{"compound": "InGaZnO4", "space_group": "#10", "system": "F–Al complex (F(i)–Al(Ga)), Ga and Zn ordered in rows, charge 0, spin 1/2, about C1 symmetry, nucleus: In with 6 O at 2.14 to 2.25 Å, 4.94 Å from the atom with the most spin", "method": "PBEsol on HSE06 geometries", "remark": "the isotropic part lacks core polarization", "¹¹⁵In isotropic hyperfine constant [MHz]": -7.40, "axial hyperfine parameter b for indium-115 (with A∥ = a + 2b) [MHz]": 0.35}
{"compound": "cubic In2O3", "system": "Cu substituting for In (CuIn), charge 0, spin 1, on the In site with 6 O at a mean 2.18 Å, about S6 symmetry, nucleus: In with 6 O at 2.13 to 2.24 Å, 3.81 Å from the atom with the most spin, mean of 6 alike", "method": "DD-PBE0 on HSE06 geometries", "remark": "the isotropic part lacks core polarization", "¹¹⁵In isotropic hyperfine constant [MHz]": -13.8, "axial hyperfine parameter b for indium-115 (with A∥ = a + 2b) [MHz]": 1.26}